Task: estimate the B2GP-PLYP-D3(BJ)//ωB97X-D3(BJ) result for gaseous RuO2 (name: ruthenium dioxide) (remark: not checked against measurements).
Answer: adiabatic ionization energy 10.09 eV, EA_vert 1.95 eV, adiabatic electron affinity E_ea 2.12 eV and vertical detachment energy (VDE) of the anion 2.03 eV

Q: What does CCSD(T)//ωB97X-D3(BJ) give for gaseous CH2I (name: iodomethyl radical)?
A: The adiabatic ionization energy is 8.26 eV.

Q: What does ωB97M-V//ωB97X-D3(BJ) give for gaseous InMe2(NCMe) (name: (acetonitrile)dimethylindium) (remark: not checked against measurements)?
A: The adiabatic ionization energy is 4.77 eV.

Q: What does ωB97M-V//ωB97X-D3(BJ) give for gaseous Ge(NHMe)3 (name: tris(methylamido)germanium) (remark: not checked against measurements)?
A: The adiabatic ionization energy is 5.66 eV.

Q: What does ωB97M-V//ωB97X-D3(BJ) give for gaseous TaF3(NHMe) (name: trifluoro(methylamido)tantalum) (remark: not checked against measurements)?
A: The adiabatic ionization energy is 6.51 eV.

Q: What does ωB97M-V//ωB97X-D3(BJ) give for gaseous GeMe2(OtBu) (name: (tert-butoxo)dimethylgermanium) (remark: not checked against measurements)?
A: The adiabatic ionization energy is 6.09 eV.

Q: What does ωB97M-V//ωB97X-D3(BJ) give for gaseous C6H7 (SMILES [CH2]C1=CC=CC1) (remark: not checked against measurements)?
A: The adiabatic ionization energy is 6.90 eV.

Q: What does ωB97M-V//ωB97X-D3(BJ) give for gaseous CH3CHNHC(N(CH3)2)NCH(CH3)2 (remark: not checked against measurements)?
A: The adiabatic ionization energy is 5.45 eV.

Q: What does B2GP-PLYP-D3(BJ)//ωB97X-D3(BJ) give for gaseous Ir(OH) (name: hydroxoiridium) (remark: not checked against measurements)?
A: The adiabatic ionization energy is 8.73 eV.

Q: What does CCSD(T)//ωB97X-D3(BJ) give for gaseous CoOBr2 (name: dibromooxocobalt) (remark: not checked against measurements; a large triples correction)?
A: The IE_ad (rearranged cation structure) is 9.81 eV.

Task: estimate the B2GP-PLYP-D3(BJ)//ωB97X-D3(BJ) result for gaseous B(NHMe)3 (name: tris(methylamino)borane) (remark: not checked against measurements).
Answer: adiabatic ionization energy 8.01 eV

Q: What does B2GP-PLYP-D3(BJ)//ωB97X-D3(BJ) give for gaseous VOCl (name: chlorooxovanadium) (remark: not checked against measurements)?
A: The adiabatic ionization energy is 8.55 eV, the EA_vert is 1.51 eV, the adiabatic electron affinity E_ea is 1.65 eV and the vertical detachment energy (VDE) of the anion is 1.72 eV.

Q: What does PBE0-D3(BJ)//ωB97X-D3(BJ) give for gaseous WF5(NHtBu) (name: (tert-butylamido)pentafluorotungsten) (remark: not checked against measurements; the ion is at best metastable)?
A: The adiabatic ionization energy is 9.22 eV.

Q: What does ωB97M-V//ωB97X-D3(BJ) give for gaseous PtBr2 (name: platinum dibromide) (remark: not checked against measurements; a ground state's spin is unsure)?
A: The adiabatic ionization energy is 10.10 eV.

Task: estimate the B2GP-PLYP-D3(BJ)//ωB97X-D3(BJ) result for gaseous BCl2(NHMe) (name: dichloro(methylamino)borane) (remark: not checked against measurements).
Answer: adiabatic ionization energy 9.70 eV

Task: estimate the PBE0-D3(BJ)//ωB97X-D3(BJ) result for gaseous Ga(CH2tBu)Cl2 (name: dichloro(neopentyl)gallium) (remark: not checked against measurements).
Answer: adiabatic ionization energy 9.30 eV, adiabatic electron affinity E_ea 1.16 eV and vertical detachment energy (VDE) of the anion 2.32 eV